Computed values

Calculations on N substituting for O in Ba4In2O (space group P21/m) (1 in 4) with r2SCAN meta-GGA yield a lattice constant a of 8.492 Å, a b-axis length of 7.526 Å, a lattice parameter c of 9.251 Å, an average bond length at the dopant site (4 nearest neighbors) of 2.470 Å and a volume change per atom of 0.345 %. With r2SCAN meta-GGA, we obtain for HfNbCS (space group #187) a formation energy of -1.26 eV atom⁻¹.